DFT results

According to r²SCAN+D3(BJ)-ATM, Si3GeS4Se4 (P1) (remark: doubtful: it includes the strain energy of another functional's geometry) has a formation energy referenced to the Cc phases of GeSSe and SiSSe of -1.674 meV atom⁻¹.